First-principles data

## triclinic Ba₄Sn₂Bi₅ (space group P1̄), neutral oxygen interstitial (Oᵢ), 33-atom supercell, elemental reference states
PBEsol results
energy of formation: -3.13 eV

## monoclinic PtPdTeSe₃ (space group Pc)
r2SCAN results
D(E) averaged from about 0.4 eV below to about 0.4 eV above E_F: 0.275 states/eV per atom

## PdSn, (110) film, about 10 Å thick, with Si for the outermost Sn
r2SCAN results
D(E) averaged from about 0.2 eV below to about 0.2 eV above E_F: 0.337 states/eV per atom

## monoclinic Y₄BiAs₂Se (space group P2/m), neutral yttrium monovacancy (VY) (next to 3 As, 2 Bi and 1 Se), simulation box of 32 atoms
r2SCAN results
average outward breathing displacement of the defect's nearest neighbours: -0.030 angstrom
maximum displacement of a host atom from its unrelaxed position: 0.192 angstrom

## intermetallic Cs₃RbHg₂Sn₂ (space group Pm), K incorporated on the Rb sublattice, 1 in 4
HSEsol results
calculated largest spacing between adjacent energy levels near the Fermi level: 0.701 eV
calculated ε(lowest unoccupied) − ε(highest occupied): 0.701 eV

## monoclinic PdNi₂Sn₄(001) surface (space group C2/m), slab thickness = 10.1 Å
SG4 results
D(E) averaged from about 0.2 eV below to about 0.2 eV above E_F: 0.584 states/eV per atom

## monoclinic Mo₂WAl₃O₁₂ (space group C2/m)
r2SCAN results
formation energy: -2.68 eV per atom

## HgZn₂S₃, (112̄0) slab, ~8 Å thick, indexed on the ordered crystal's axes
r2SCAN results
ionisation energy: 6.13 eV

## Au3Ag7 (space group C2/m), (100) surface, 14.4 Å film
EAM (force field) results
surface energy per unit area: 1.25 J/m²

## monoclinic RbNaCdO₂ (space group C2/c)
r2SCAN+D3(BJ)-ATM results
formation energy: -1.35 eV per atom

## tetragonal BeSiSb₂ (space group I4̄2d), aluminum atom occupying a silicon lattice site (AlSi), site fraction 1/8
r2SCAN results
cell parameter a: 5.816 angstrom
c-axis lattice parameter: 11.73 angstrom
⟨d_NN⟩ (dopant site, 4-fold coordination): 2.644 angstrom
atomic volume change ΔΩ/Ω_0: 0.390 %

## monoclinic Sc₃CoRh₂Pt₆ (space group C2/m)
HISS results
D(E) averaged from about 0.4 eV below to about 0.4 eV above E_F: 0.373 states/eV per atom
spin polarisation in the vicinity of the Fermi level: -6.74 %
largest atomic spin magnetic moment: 2.548 μB

## Nb6WZn (space group I4/mmm), neutral W-on-Zn antisite, 32-atom cell, from the pure elements
PBEsol results
energy of formation: -0.71 eV

## tetragonal CuHg₂AlS₄ (space group I4̄)
PET-MAD-S 1.6 (machine-learned potential) results
G_Hill: 21.46 GPa
Young's modulus (Voigt–Reuss–Hill average): 58.20 GPa
C11: 85.13 GPa
C12: 60.03 GPa
C13: 58.69 GPa
C33: 80.67 GPa

## rocksalt MgSe
LAK results
atomic volume: 20.8 Å³ per atom

## Zr3CuAl3Si2 (space group P31m)
r2SCAN results
remark: doubtful: the average over energy may be far from the value at the Fermi level itself, and can even change the other way
D(E) averaged from about 0.4 eV below to about 0.4 eV above E_F: 0.355 states/eV per atom

## Pb2SeTe (space group C2/m), (010) surface, 17.8 Å film
r2SCAN+rVV10 results
ionisation energy: 4.91 eV

## InAl2NP2 (space group I-4m2), neutral N vacancy, 30-atom cell
DSH results
calculated largest spacing between adjacent energy levels near the Fermi level: 0.712 eV
calculated ε(lowest unoccupied) − ε(highest occupied): 0.000 eV

## monoclinic PtNiGa (space group C2/m)
PBEsol results
min. optical phonon freq. at Γ (imag. as negative): 84.97 cm^-1

## Ba2GeAs2 (space group P21/c), In substituting for Ge, 1 in 8
PET-OMat-S (machine-learned potential) results
energy of substitution: 0.23 eV

## Ba2YInAg2S2Se4 (space group C2/m)
PBEsol results
remark: doubtful: the cell and its end members may not have kept one structure
mixing enthalpy with respect to Cmcm BaYAgSSe₂ and Cmcm BaInAgSSe₂: 1.408 meV atom⁻¹

## tetragonal Cs₃H₂F (space group I4/mmm)
WC results
remark: doubtful: it includes the strain energy of another functional's geometry
formation energy: -1.20 eV per atom

## CsRbTlSb (space group Imm2), (100) surface, 6.9 Å film
PBEsol results
surface energy per unit area: 0.30 J/m²

## monoclinic TaNb₂N₃ (space group P2₁/m), hydrogen atom occupying a nitrogen lattice site (HN) (next to 2 Nb and 4 Ta), site fraction 1/12
r2SCAN results
D(E) averaged from about 0.4 eV below to about 0.4 eV above E_F: 0.311 states/eV per atom